With r²SCAN, we obtain for a Ga atom (with a share of the trapped electrons; neighbours O at 1.85, 1.88 and 1.89 Å; nearest metal Zn at 2.48 Å; 1.71 Å from the defect) at an O vacancy (charge 0; the missing O was bonded to 1 Ga and 2 Zn; nearest metals Zn at 1.6 Å, Ga at 1.7 Å, Zn at 1.8 Å, Zn at 2.7 Å and Zn at 3.3 Å) in amorphous InGaZnO4 (remark: not checked against measurements; a learned potential made the glass; with the core hole its sign may differ) a Ga 1s XPS binding energy shift (initial-state approximation) referenced to the mean of all Ga sites in the defect-free film of 0.12 eV and an initial-state Ga 1s core-level shift (CLS) from the same atom's binding energy in the pristine structure of 0.26 eV.